surface-hydroxylated (-111)-oriented monoclinic HfO2 carrying 2.3 terminally bound and 2.3 bridged OH per nm², butanethiol adsorbed, surface cell area 1.31 nm² | HSE06-D3(BJ)//r²SCAN+rVV10 (remark: not checked against measurements) | adsorption energy of the intact molecule, negative when bound -1.35 eV
clean ruthenium (0001) surface, (cyclopentadienyl)tris(dimethylamido)hafnium adsorbed on a full inhibitor layer of benzenethiol (bound by PhSH → C6H5S* + ½ H2; 1.9 per nm²), less one molecule per cell,, surface cell area 1.57 nm² | r²SCAN+rVV10 (remark: not checked against measurements; the inhibitors move aside, over an unknown barrier) | adsorption energy of the intact molecule, negative when bound -2.20 eV
bare c-TaN(100) (distorted), MoCl5 adsorbed on a full inhibitor layer of butylphosphonic acid (bound by BuPO3H2 → PC4H10O3* + ½ H2; 5.2 per nm²), surface cell area 1.54 nm² | rev-vdW-DF2//r²SCAN+rVV10 (remark: not checked against measurements; its electronic state is in doubt; the adsorbed precursor is ionized, so this holds only at about one per cell; the ideal slab's distortion is peculiar to this cell) | adsorption energy of the intact molecule, negative when bound -1.59 eV
Cu2O(100), 5.6 bridging OH per nm², as native-oxide model for Cu, with O-MoF5* from MoF6 + O-H* → O-MoF5* + HF, H2 adsorbed, surface cell area 1.43 nm² | HSE06-D3(BJ)//r²SCAN+rVV10 (remark: not checked against measurements; its electronic state is in doubt; the precursor's own reaction is doubtful) | adsorption energy of the intact molecule, negative when bound -0.09 eV
bare TiN(100) surface, H2 adsorbed on a full inhibitor layer of benzotriazole (bound by benzotriazole → C6H4N3* + ½ H2; 5.0 per nm²), surface cell area 1.78 nm² | optB88-vdW//r²SCAN+rVV10 (remark: r2SCAN+rVV10 missed its lab check on layers' densities and losses) | adsorption energy of the intact molecule, negative when bound -0.14 eV
clean platinum (111) surface, (cyclopentadienyl)tris(dimethylamido)hafnium adsorbed, surface cell area 1.07 nm² | optB88-vdW//r²SCAN+rVV10 (remark: not checked against measurements; its electronic state is in doubt) | adsorption energy of the intact molecule, negative when bound -2.70 eV
clean copper (111) surface, tricarbonyl(trimethylenemethane)ruthenium adsorbed on a full inhibitor layer of butyl(dimethylamino)dimethylsilane (bound by SiMe2(nBu)(NMe2) → SiC8H20N* + ½ H2; 1.3 per nm²), surface cell area 1.48 nm² | r²SCAN+rVV10 (remark: not checked against measurements) | adsorption energy of the intact molecule, negative when bound -0.72 eV
methylated amorphous SiO2 (a model of SiOCH), with 2.8 Si-CH3 and 1.4 OH per nm², carrying the product of O-H* + CoCp2 → O-Co(C5H5)* + CpH, H2 adsorbed, 1.45 nm² cell | rev-vdW-DF2//r²SCAN+rVV10 (remark: not checked against measurements; one patch of a glass that a learned potential made; the precursor's own reaction is doubtful; the slab may have a lower form) | adsorption energy of the intact molecule, negative when bound -0.73 eV
hydroxylated monoclinic ZrO2(-111) with 4.5 bridging OH nm⁻², (1,3-cyclohexadiene)(p-cymene)ruthenium adsorbed, surface cell area 1.33 nm² | r²SCAN+rVV10 (remark: not checked against measurements) | adsorption energy of the intact molecule, negative when bound -1.20 eV
Si(100)-(2×1), with one Cl on each dimer atom, (1-ethyl-1,4-cyclohexadiene)(ethylbenzene)ruthenium adsorbed, 1.18 nm² cell | r²SCAN+rVV10 (remark: not checked against measurements; an electron probably moves on adsorption; crowded by its periodic images) | adsorption energy of the intact molecule, negative when bound -0.74 eV
H-terminated Ge(100)-(2×1), one H per surface dimer atom, SiCl4 adsorbed, surface cell area 1.28 nm² | HSE06-D3(BJ)//r²SCAN+rVV10 (remark: not checked against measurements) | adsorption energy of the intact molecule, negative when bound -0.50 eV
(2×1)-reconstructed Si0.5Ge0.5(100) with each dimer atom capped by one H, RuO4 adsorbed, surface cell area 1.22 nm² | r²SCAN+rVV10 (remark: not checked against measurements; a lower, reacted state exists; one random arrangement of the alloy) | adsorption energy of the intact molecule, negative when bound -0.43 eV